ordered ZnSe₀.₂₅Te₀.₇₅ in P3m1, no. 156, Al_Zn (site 2 of 4), 2.78% Al-doped by DFT-r2SCAN → lattice parameter a 4.254 angstrom, unit cell dimension c 13.91 angstrom, average of the 4 shortest interatomic distances from the doping site 2.559 angstrom, ΔV/V (per-atom volumes) 0.505 %
Ga2Al5P7 in Imm2, Ni substituting for Ga, 1 in 4 by DFT-r2SCAN → lattice parameter a 3.874 angstrom, unit cell dimension b 26.98 angstrom, unit cell dimension c 5.413 angstrom, average of the 4 shortest interatomic distances from the doping site 2.242 angstrom, ΔV/V (per-atom volumes) -1.324 %